First-principles data

SnHgPb2Se4 in P2/m
functional: GGA-PBEsol
density of states within about 0.2 eV of the Fermi level: 0.158 states/eV per atom
shear modulus (Hill average): 18.67 GPa
Young's modulus (Hill average): 50.49 GPa
Poisson's ratio (Hill average): 0.352
longitudinal speed of sound in a polycrystal: 3.147 km/s
transverse speed of sound in a polycrystal: 1.503 km/s

Ag3UO4 in I4/mmm
functional: LDA+U
remark: doubtful
density of states within about 0.2 eV of the Fermi level: 0.079 states/eV per atom
spin polarisation near the Fermi level: 1.22 %